Calculated properties

GaVC2 (space group P6_3mc, no. 186) was studied in PET-OMat-S (machine-learned potential), where its c44 equals 33.92 GPa, its Voigt-Reuss-Hill Poisson ratio ν_VRH equals 0.355, its longitudinal sound velocity vl (polycrystalline) equals 6.714 km/s, its polycrystalline transverse sound velocity equals 3.187 km/s and its Debye characteristic temperature from elastic data equals 462.9 K.
NbMoN2 (space group P-3m1, no. 164) was studied in PET-MAD-S 1.6 (machine-learned potential), where its c44 equals 262.8 GPa, its Voigt-Reuss-Hill Poisson ratio ν_VRH equals 0.234, its longitudinal sound velocity vl (polycrystalline) equals 8.035 km/s, its polycrystalline transverse sound velocity equals 4.732 km/s and its Debye characteristic temperature from elastic data equals 714.8 K.
MnFePt6 (space group P4/mmm) was studied in PET-OMat-S (machine-learned potential), where its c44 equals 102.0 GPa, its Voigt-Reuss-Hill Poisson ratio ν_VRH equals 0.324, its longitudinal sound velocity vl (polycrystalline) equals 4.098 km/s, its polycrystalline transverse sound velocity equals 2.091 km/s and its Debye characteristic temperature from elastic data equals 282.7 K.
Cd3STe2 (space group I-4m2, no. 119) was studied in MACE-MPA-0 (machine-learned potential), where its c44 equals 18.66 GPa, its Voigt-Reuss-Hill Poisson ratio ν_VRH equals 0.347, its longitudinal sound velocity vl (polycrystalline) equals 3.271 km/s, its polycrystalline transverse sound velocity equals 1.585 km/s and its Debye characteristic temperature from elastic data equals 165.5 K.